Q: What does hybrid DFT (HSE06) give for an oxygen–aluminum divacancy in theta-aluminum(III) oxide (charge +1, spin 1, on the Al site with 4 O at a mean 1.77 Å and the O site with 3 Al at a mean 1.83 Å, about C1 symmetry, nucleus: Al with 4 O at 1.76 to 1.79 Å, 6.04 Å from the atom with the most spin)?
A: The quadrupole coupling eQVzz/h of ²⁷Al is -6.64 MHz, the field-gradient asymmetry η is 0.53, the net spin on the atom (in its Voronoi cell) is -0.003 electrons, the net s spin on the atom (in its PAW sphere) is -0.002 electrons, the net p spin on the atom (in its PAW sphere) is -0.003 electrons and the net d spin on the atom (in its PAW sphere) is 0.001 electrons.

Task: estimate the DD-PBE0 on HSE06 geometries result for interstitial N in wurtzite AlN in P63mc (charge 0, spin 1/2, about Cs symmetry, nucleus: Al with 4 N at 1.83 to 1.88 Å, 1.83 Å from the atom with the most spin).
Answer: quadrupole coupling eQVzz/h of ²⁷Al 8.96 MHz and net spin on the atom (in its Voronoi cell) -0.003 electrons